Crystal	Symmetry	Case	Theory	Remark	Result
oxygen vacancy near the SiO₂/Ge(001) interface	-	0.7 Å into the amorphous SiO2 from interface 2, at a site bonded to 1 Ge + 1 Si, Fermi level at the VBM of Ge, against O2 molecules	r2SCAN	one site in one model; not checked against measurements	formation energy (charge +2) 6.50 eV; formation energy (charge +1) 5.99 eV; formation energy (charge 0) 4.19 eV
amorphous In-Ga-O with In:Ga = 1:5	-	O atom (bonded to 1 In and 2 Ga; 2.58 Å from the defect) at an O vacancy (charge 0; the missing O was bonded to 2 In and 2 Ga; nearest metals Ga at 1.0 Å, Ga at 2.2 Å, In at 2.2 Å, In at 2.8 Å and Ga at 3.2 Å)	r2SCAN	such values missed their lab check; a learned potential made the glass	quadrupole coupling C_Q of ¹⁷O 5.97 MHz; field-gradient asymmetry η 0.73
lone W ad-atom on Nb(100)	-	-	transition-state theory on PBEsol with r2SCAN+rVV10's prefactor	the same calculation in r2SCAN+rVV10 missed its lab check on barriers	rate per path of hopping in the easiest direction (25 °C) 8.9e-12 s⁻¹; rate per path of hopping in the easiest direction (100 °C) 4.8e-07 s⁻¹; rate per path of hopping in the easiest direction (250 °C) 0.12 s⁻¹; rate per path of hopping in the easiest direction (400 °C) 120 s⁻¹
amorphous In-Zn-O with In:Zn = 1:1	-	Zn atom (bonded to 4 O; 2.85 Å from the defect) at interstitial H (charge -1; as a hydroxyl; nearest metals In at 2.2 Å, Zn at 2.3 Å, Zn at 2.3 Å, Zn at 2.5 Å and Zn at 2.8 Å)	HSE06 on r2SCAN geometries	such values missed their lab check; a learned potential made the glass; it may ionize in a larger cell; metals trap two of the electrons, and in HSE06 such forms are almost never as stable as charge +1	quadrupole coupling C_Q of ⁶⁷Zn 21.4 MHz
amorphous In-Ga-Zn oxide (In:Ga:Zn = 2:3:1)	-	O atom (bonded to 3 Ga at 1.88 to 1.96 Å), defect-free, quenched sample 6	LAK on r2SCAN geometries	such values missed their lab check; a learned potential made the glass	quadrupole coupling C_Q of ¹⁷O 5.65 MHz
the reaction AlFI* → AlI* + F* on Al-terminated Ni2Al3(10-11)	-	-	optB88-vdW//rev-vdW-DF2	the same calculation in rev-vdW-DF2 missed its lab check	activation barrier from the adsorbed reactant 0.37 eV
bare 4H-SiC(11-20)	-	C atom (in CH3In; bonded to 3 H and In) of reacted InMe3 (split into CH3In (on C and Si), CH3 (on Si) and CH3 (on C)), surface concentration Γ = 0.93 nm⁻²	HSE06 ΔSCF on r2SCAN+rVV10 geometries	its lab check passed, but had no case like this; other products may be lower	core-level C 1s binding energy (from the vacuum level of the adsorbate-free surface, calibrated to one measured line) 288.88 eV; core-level C 1s binding-energy shift (relative to the substrate's own line) 0.98 eV
α-Al2O3	R-3c	Hf on Al's site next to Y on Al's site, charge 0, spin 1/2, about C3 symmetry, nucleus: O with 3 Al at 1.84 to 1.98 Å and 1 Hf at 2.04 Å, 2.04 Å from the atom with the most spin, mean of 3 alike	r2SCAN on HSE06 geometries	the sign means little, as η is near 1	quadrupole coupling eQVzz/h of ¹⁷O 2.47 MHz
α-cristobalite SiO₂(101) surface with 4.9 single silanol groups per nm²	-	band of the O-H stretch of weakly hydrogen-bonded OH bonded to Si (the higher in wavenumber of 2 such; 2 modes per cell) at the reacting site before the step O-H* + HfCp(NMe2)3 → O-Hf(C5H5)(NMe2)2* + HNMe2, computational cell 1.6 nm² in area	rev-vdW-DF2	such values missed their lab check in r2SCAN+rVV10	harmonic wavenumber (intensity-weighted mean) 3623 cm-1
CdI2-type hafnium disulphide	-	N interstitial defect (Nᵢ)	r2SCAN+rVV10	-	Bader charge of the N atom (defect charge +1) -1.58 e; Bader charge of the N atom (defect charge 0) -1.57 e; Bader charge of the N atom (defect charge -1) -1.57 e
abstraction reaction Al(C₂H₅)₃ + CF₃ → Al(C₂H₄)(C₂H₅)₂ + CHF₃ in the gas phase	-	-	ωB97X-D3(BJ)	-	Hirshfeld charge on the Al in the first product 0.48 e; C-H distance (new bond in the second product) 1.10 Å; C-H Mayer bond order (new bond in the second product) 0.99; Hirshfeld charge on the C in the second product 0.21 e
missing oxygen atom with 2 added hydrogen atoms near the interface of o-Hf₀.₅Zr₀.₅O₂(100) on a-SiO₂	-	offset 5.9 Å from interface no. 1 toward the interior of the orthorhombic Hf₀.₅Zr₀.₅O₂	HISS	one site in one model; not checked against measurements	binding energy (positive if bound) relative to 2 free H atoms (charge +2 before and after) 4.96 eV; binding energy (positive if bound) relative to 2 free H atoms (charge +1 before and after) 3.77 eV; binding energy (positive if bound) relative to 2 free H atoms (charge 0 before and after) 5.86 eV; binding energy (positive if bound) relative to 2 free H atoms (charge -1 before and after) 6.02 eV; binding energy (positive if bound) relative to 2 free H atoms (Fermi level at mid-gap of orthorhombic Hf0.5Zr0.5O2) 4.96 eV; binding energy (positive if bound) relative to 2 free H atoms (Fermi level at the CBM of orthorhombic Hf0.5Zr0.5O2) 6.23 eV
monoclinic ZrO2	P21/c	interstitial N, net spin 1 μB at charge +4 and 0 μB at charge +3, in a metastable form at charge +4	HISS	one charge is never the lowest (negative U); the host itself traps this carrier about as well; this method missed its lab check	transition level above valence band (+4/+3) 0.50 eV; transition level below conduction band (+4/+3) 5.64 eV
aqueous-phase Hf–O bond breaking by H₃PO₄ in the Hf(OH)₃-OY(OH)₂(H₂O) cluster modelling doped or mixed-composition HfO₂	-	3 extra explicit H2O, [etchant] = 1 M, incoming ligand coordinates to the metal first	r2SCAN-D4/SMD//B3LYP-D4	this method missed its lab check; in ωB97M-V/SMD it lies below a neighboring minimum, so is no barrier from that side; includes the metal's uptake of water; the metal may hold too few waters; forms with a further bridge, which can be much lower, were left out	Gibbs energy of the second transition state relative to the separated reactants (H transfer, 25 °C) -165.9 kJ/mol
bare (100)-oriented TiN surface	-	one impact of a neutral 50 eV Ar atom, incident at 75° from the normal, on a line that passes 1.63 Å from N at the top and 1.45 Å from Ti 0.2 Å below the top, slab at 0 K, depths below the host's highest atom, negative above it	r2SCAN molecular dynamics	one trajectory, not a mean	distance from the projectile to its nearest atom (at 152 fs) 4.42 Å
fluorinated wurtzite ZnO(10-10) with 11.9 F per nm²	-	Ti atom (in Cl3Ti; bonded to 3 Cl, and to O and F of the surface) of reacted TiCl4 (split into Cl3Ti (on F, O and Zn) and Cl (on Zn)), surface concentration Γ = 0.75 nm⁻²	HSE06 ΔSCF on r2SCAN+rVV10 geometries	not checked against measurements; the surface is metastable, as it has a lower form; other products may be lower; less sure, as electrons probably drifted into a level that the hole pulls down; less sure for a transition metal in a compound	core-level Ti 2p3/2 binding-energy shift (relative to Ti bonded to 4 Cl in gaseous TiCl4) 0.30 eV
interstitial carbon at the coincidence boundary between NiAl(110) and the Si-terminated (111) surface of 3C-SiC	-	one impurity atom per 1.16 nm², near-coincidence match of 10:14 surface cells, in-plane rotation 10.9°, misfit accommodated by straining SiC 1.4% and -0.6%	RPBE	the same calculation in r2SCAN missed its lab check; an idealized interface, with no sites tried inside the SiC	Rice-Wang change in the work of separation per solute atom (negative if embrittling) (solute on the NiAl fracture surface) 0.11 eV
decomposition of adsorbed HCN to adsorbed CH and adsorbed N on silicon-terminated NbSi₂(10-12) with 3.9 preadsorbed silicon atoms per square nanometer	-	slab area 1.53 × 10⁻¹⁴ cm² per cell	RPBE//rev-vdW-DF2	the surface itself rearranges; an adsorbed state may be short-lived; the search may have missed a lower arrangement of the layer	reverse activation barrier from the separately adsorbed products 2.14 eV
normal Si–O bond near the interface of SiO₂ on Si₀.₇₅Ge₀.₂₅(001) with its lattice strained to that of Si	-	0.8 Å into the amorphous SiO2 from interface 1, total charge 0, reaction: among the atoms of Si-O + HCl, a step that breaks Cl-H and forms Si-Cl and O-H	r2SCAN	one path at one site in one model; a more direct path may be much lower; not checked against measurements	forward barrier 1.32 eV; reverse barrier 0.08 eV
bare Ni(110)	-	recoil ejection of Ni from the surface, kick along the outward normal to the Ni atom, which has 7 Ni-Ni bonds to the surface and is outermost, 0.68 nm² cell at 0 K, one trajectory after a recoil of 5.728 eV	r2SCAN molecular dynamics	-	magnetic moment within the Ni's atomic spheres (at 13.68 fs) 1.09 μB; magnetic moment within the Ni's atomic spheres (at 25.4 fs) 1.15 μB; magnetic moment within the Ni's atomic spheres (at 41.56 fs) 1.27 μB; magnetic moment within the Ni's atomic spheres (at 60.96 fs) 1.44 μB; magnetic moment within the Ni's atomic spheres (at 80.51 fs) 1.50 μB; magnetic moment within the Ni's atomic spheres (at 109.64 fs) 1.56 μB
Ge vacancy near the interface between SiO₂ and relaxed Si₀.₂₅Ge₀.₇₅(001)	-	at a depth of 4.7 Å in the Si₀.₂₅Ge₀.₇₅ from interface 2, with 3 Ge + 1 Si as nearest neighbors	HSE06	one site in one model; this method missed its lab check	isotropic Ge-73 hyperfine coupling of the atom with the most spin (charge state -1) -112.4 MHz
reaction Al(EtCp)Cl* → Al(EtCp)* + Cl* on Al/Ru-terminated RuAl(110)	-	-	rev-vdW-DF2	this method puts whole depositions too far uphill; an adsorbate's ring lies on the surface, and has nearly left its metal	reaction energy (each species adsorbed separately) 0.35 eV
fragmentation of adsorbed MoCl₄ into adsorbed MoCl₃ and one chlorine adatom on the Si-terminated (112) face of tetragonal MoSi₂ with silicon predeposited at an areal density of 16.9 atoms/nm²	-	slab area 1.24 × 10⁻¹⁴ cm² per cell	optB88-vdW//rev-vdW-DF2	the same calculation in rev-vdW-DF2 missed its lab check on clean surfaces' barriers; the layer has a lower arrangement that the search missed; the surface itself rearranges; counts from the reactant's rearranged layer; the barrier may be too low, as DFT didn't follow the whole path	energy of the transition state relative to the gas-phase reactant -2.70 eV
iridium	Fm-3m, no. 225	(111) cleavage with S replacing Ir atoms at the fracture plane, 1 S per 4 primitive in-plane unit cells (planar density 3.91 × 10¹⁴ cm⁻²), electrically neutral cell, fracture plane between layers initially 2.22 Å apart	r2SCAN	-	rigid separation energy (at a rigid opening of 0.25 Å) 0.436 J/m²; rigid separation energy (at a rigid opening of 0.45 Å) 1.068 J/m²; rigid separation energy (at a rigid opening of 0.65 Å) 1.705 J/m²; rigid separation energy (at a rigid opening of 0.9 Å) 2.379 J/m²; rigid separation energy (at a rigid opening of 1.4 Å) 3.258 J/m²; rigid separation energy (at a rigid opening of 2.2 Å) 3.835 J/m²